DFT results

Compound	Space group	Theory	Result
PbSr2BaBr8	Pmmm, #47	r2SCAN+SOC	VB spin splitting 0.00 meV; valence-band spin-splitting strength α_v 0.00 eV Å; SOC-induced conduction-band spin splitting 0.00 meV; linear spin-splitting coefficient of the conduction band 0.00 eV Å
C21H28Cl6O3	P1	r2SCAN+SOC	VB spin splitting 0.00 meV; SOC-induced conduction-band spin splitting 1 meV
Sr4HgSn2	R-3m	r2SCAN+SOC	VB spin splitting 0.00 meV; valence-band spin-splitting strength α_v 0.00 eV Å; SOC-induced conduction-band spin splitting 0.00 meV; linear spin-splitting coefficient of the conduction band 0.00 eV Å
C42H24N4	P-1	r2SCAN+SOC	VB spin splitting 0.00 meV; valence-band spin-splitting strength α_v 0.00 eV Å; SOC-induced conduction-band spin splitting 0.00 meV; linear spin-splitting coefficient of the conduction band 0.00 eV Å
Au2Rb2P2S6	C2/m, #12	r2SCAN+SOC	VB spin splitting 0.00 meV; valence-band spin-splitting strength α_v 0.00 eV Å; SOC-induced conduction-band spin splitting 0.00 meV; linear spin-splitting coefficient of the conduction band 0.00 eV Å
C9H19BN4O5	Cc	r2SCAN+SOC	VB spin splitting 0.00 meV; SOC-induced conduction-band spin splitting 0.00 meV
HfSe3O9	Cc, #9	r2SCAN+SOC	VB spin splitting 0.00 meV; SOC-induced conduction-band spin splitting 21 meV; linear spin-splitting coefficient of the conduction band 0.20 eV Å
Mo4LuNa5O16	I4_1/a, #88	r2SCAN+SOC	VB spin splitting 0.00 meV; valence-band spin-splitting strength α_v 0.00 eV Å; SOC-induced conduction-band spin splitting 0.00 meV; linear spin-splitting coefficient of the conduction band 0.00 eV Å
NaCuCl2	Pnma	r2SCAN+SOC	VB spin splitting 0.00 meV; valence-band spin-splitting strength α_v 0.00 eV Å; SOC-induced conduction-band spin splitting 0.00 meV; linear spin-splitting coefficient of the conduction band 0.00 eV Å
C7H12O6	P21	r2SCAN+SOC	VB spin splitting 0.00 meV; SOC-induced conduction-band spin splitting 0.00 meV
Na2BaSe2O6	P-1, #2	r2SCAN+SOC	VB spin splitting 0.00 meV; valence-band spin-splitting strength α_v 0.00 eV Å; SOC-induced conduction-band spin splitting 0.00 meV; linear spin-splitting coefficient of the conduction band 0.00 eV Å
C11H19NO	P-1, #2	r2SCAN+SOC	VB spin splitting 0.00 meV; valence-band spin-splitting strength α_v 0.00 eV Å; SOC-induced conduction-band spin splitting 0.00 meV; linear spin-splitting coefficient of the conduction band 0.00 eV Å